Computed values

* triclinic C16H20N2O8 in P-1: r2SCAN+rVV10 shifted to the HSE06 gap limiting efficiency of a 0.5-micrometre-thick solar cell based on the direct absorption spectrum 5.4 %
* trigonal BaSi2 in P-3m1, electrons: HSE06 + spin-orbit coupling (S²σ/τ)_max at T = 300 K 0.64 ×10¹⁰ W/(m K² s), (S²σ/τ)_max at T = 600 K 2.3 ×10¹⁰ W/(m K² s), (S²σ/τ)_max at T = 900 K 4.9 ×10¹⁰ W/(m K² s)